[r2SCAN] LuIrIn in P-62m, (11-21) surface (remark: on the IrIn side of (11−21), nearest to Ir): r²SCAN co-adsorption energy of adjacent CH4 fragments = 0.13 eV
[r2SCAN] Mg14Rh6IrCu21 in R-3, (0001)-oriented surface (remark: on the Mg side of (0001), C next to Ir and Mg, H to Ir): r²SCAN co-adsorption energy of adjacent CH4 fragments = -0.27 eV
[r2SCAN] Co18Ni14IrCu11 in R3m, (0001) surface (remark: on the second side of (0001), next to Cu): r²SCAN co-adsorption energy of adjacent CH4 fragments = 0.68 eV
[r2SCAN] NbNi4Cu4InGa6 in P-43m, (110)-oriented surface (remark: on the NbNi2Cu2InGa2 side of (110), C next to Nb, H to Cu, Nb and Ni): r²SCAN co-adsorption energy of adjacent CH4 fragments = -0.32 eV